Calculated properties

* the reaction Ru(C6H6)(chd)(g) + 1/2 O2(g) → Ru(s) + 2 C6H6(g) + H2O(g), chd: 1,3-cyclohexadiene: ωB97M-V with measured sublimation enthalpies (remark: this method missed its lab check) reaction enthalpy at 298 K -3.92 eV